First-principles data

MgIrSn2 [Cmcm]; r2SCAN; density of states within about 0.2 eV of the Fermi level: 0.261 states/eV per atom